ωB97M-V/SMD//B3LYP-D4 gives the first transition state in the aqueous cleavage of the Ge-Ge bond of Ge(GeH3)(OH)2-GeH3 (a cluster model of germanium) by HF (4 further explicit waters, etchant at 1 mol/L, associative path; at this point: Ge-F forms and 2 H transfers) a Ge-Ge Wiberg bond order (bond to the leaving group) of 0.94, an intrinsic atomic orbital charge on the central Ge of 0.92 e, an intrinsic atomic orbital charge on the leaving Ge of 0.27 e and a Ge-F Wiberg bond order (forming bond) of 0.13.

ωB97M-V/SMD//B3LYP-D4 gives the first intermediate in the aqueous cleavage of the Ge-Ge bond of GeH2(OH)-GeH3 (a cluster model of germanium) by F⁻ with NH4⁺ (3 further explicit waters, etchant at 1 mol/L, its parts already together, associative path; at this point: adduct) a Ge-Ge Wiberg bond order (bond to the leaving group) of 0.97, an intrinsic atomic orbital charge on the central Ge of 0.69 e, an intrinsic atomic orbital charge on the leaving Ge of 0.24 e and a Ge-F Wiberg bond order (new bond) of 0.17.

ωB97M-V/SMD//B3LYP-D4 predicts that the first transition state in the aqueous cleavage of the Ge-Ge bond of Ge(OH)3-GeH3 (a cluster model of germanium) by OH⁻ with N(CH3)4⁺ (3 further explicit waters, etchant at 1 mol/L, its parts already together, associative path; at this point: Ge-O forms) has a Ge-Ge Wiberg bond order (bond to the leaving group) of 0.90, an intrinsic atomic orbital charge on the central Ge of 1.33 e, an intrinsic atomic orbital charge on the leaving Ge of 0.24 e and a Ge-O Wiberg bond order (forming bond) of 0.16.

ωB97M-V/SMD//B3LYP-D4 gives the second transition state in the aqueous cleavage of the Ge-Ge bond of GeH(GeH3)2-GeH3 (a cluster model of germanium) by HF2⁻ with NH4⁺ (3 further explicit waters, etchant at 1 mol/L, its parts already together, direct path with no adduct; at this point: H transfer) (remark: the vibrations don't confirm a saddle) a Ge-Ge Wiberg bond order (bond to the leaving group) of 0.04, an intrinsic atomic orbital charge on the central Ge of 0.57 e and an intrinsic atomic orbital charge on the leaving Ge of -0.23 e.

ωB97M-V/SMD//B3LYP-D4 gives the second intermediate in the aqueous oxidation of the Ge-Ge bond of GeH2(OH)-GeH3 (a cluster model of germanium) by H2SO5 (3 further explicit waters, etchant at 1 mol/L, its parts already together, multistep oxidation; at this point: adduct) a Ge-Ge Wiberg bond order (bond to the leaving group) of 0.97, an intrinsic atomic orbital charge on the central Ge of 0.66 e and an intrinsic atomic orbital charge on the leaving Ge of 0.28 e.